{"formula": "GaPtTa", "sg": "F-43m", "xc": "rMGGAC", "remark": "doubtful", "hole mass (harmonic mean over directions) [m_e]": 0.304}
{"formula": "GaIn3YN5", "sg": "R3m", "xc": "DFT (PBEsol)", "remark": "doubtful: the gap is so narrow that the bands may be inverted", "hole mass (harmonic mean over directions) [m_e]": 0.427}